Calculated properties

Sc6Ge2CSe3 in #12 was studied in r2SCAN meta-GGA, where its compression modulus equals 87 GPa.
Within r2SCAN meta-GGA, the (101) surface of K7Zn4InSe8 in Pm is found to have a surface energy γ of 0.26 J/m².
Within r2SCAN meta-GGA, Hf6N2Po in C2221 is found to have a particle elongation (Gibbs–Wulff construction) of 1.07, a flatness of the crystal's equilibrium form of 5.56, a dominant facet family's share of the equilibrium crystal shape (ECS) area of 76 %, a weighted surface energy of the Wulff shape of 0.64 J/m², a formation energy ΔEf for a 5 nm crystallite of -0.785 eV per atom and a particle sphericity from the Wulff construction of 0.57.
Within r2SCAN+rVV10, Sc16Ni4KGe4Te16 in #187 is found to have a net magnetic moment μ of 0.00 μB per atom.